DFT results

With r²SCAN+U, we obtain for tetragonal Fe3 O6 Rb5 (No. 122) an other spins edge below the valence band top of 0.03 eV and an other spins edge above the conduction band bottom of 0.45 eV.
With r²SCAN+U, we obtain for monoclinic O8 Sn1 V3 (No. 8) an other spins edge below the valence band top of 1.97 eV and an other spins edge above the conduction band bottom of 1.21 eV.
Calculations on Mn6O7F5 (P1) with r²SCAN+U yield an other spins edge below the valence band top of 1.18 eV and an other spins edge above the conduction band bottom of 2.01 eV.
Calculations on C13H20Br2N4Ni (P-1) with r²SCAN+rVV10 yield an other spins edge below the valence band top of 0.34 eV and an other spins edge above the conduction band bottom of 2.36 eV.
Calculations on TlInPaCl6 (P-31c) with r²SCAN+rVV10 yield an other spins edge below the valence band top of 1.74 eV and an other spins edge above the conduction band bottom of 0.34 eV.
With r²SCAN+U, we obtain for orthorhombic Cs1 O5 P1 V1 (No. 19) an other spins edge below the valence band top of 1.73 eV and an other spins edge above the conduction band bottom of 0.69 eV.
Calculations on orthorhombic Br2 Cl2 Cr1 Rb2 (No. 64) with r²SCAN+U+rVV10 yield an other spins edge below the valence band top of 2.09 eV and an other spins edge above the conduction band bottom of 1.98 eV.
Calculations on monoclinic Gd1 I6 Na2 Tl1 (No. 5) with r²SCAN+rVV10 yield an other spins edge below the valence band top of 0.03 eV and an other spins edge above the conduction band bottom of 0.82 eV.
Calculations on trigonal Cl6 Cu1 K1 Np1 (No. 163) with r²SCAN+U+rVV10 yield an other spins edge below the valence band top of 0.11 eV and an other spins edge above the conduction band bottom of 0.51 eV.
With r²SCAN+U+rVV10, we obtain for Cs2VI2Br4 (I4/mmm) an other spins edge below the valence band top of 0.00 eV and an other spins edge above the conduction band bottom of 1.01 eV.
With r²SCAN+rVV10, we obtain for hexagonal Br6 Eu4 O1 (No. 186) an other spins edge below the valence band top of 3.86 eV and an other spins edge above the conduction band bottom of 0.46 eV.
With r²SCAN+rVV10, we obtain for tetragonal Br4 F1 Np1 (No. 87) an other spins edge below the valence band top of 0.30 eV and an other spins edge above the conduction band bottom of 0.73 eV.